DFT results

Na₂BaSrB₂O₆ (Cm), -1% biaxial strain in the (100) plane / HSE06 / distance from barium to the furthest atom in its first coordination sphere 3.391 Å / lattice strain perpendicular to the (100) planes 0.662 %
Ba₂WO₅ (Pnma) / HSE06 / distance from barium to the furthest atom in its first coordination sphere 2.998 Å
Ba2Au2Zn (C2/m), -1.6% biaxial strain in the (001) plane / r2SCAN / distance from barium to the furthest atom in its first coordination sphere 3.620 Å / lattice strain perpendicular to the (001) planes 2.266 %
BaSiO3 (P212121), -1.2% biaxial strain in the (001) plane / r2SCAN / distance from barium to the furthest atom in its first coordination sphere 3.023 Å / lattice strain perpendicular to the (001) planes 1.101 %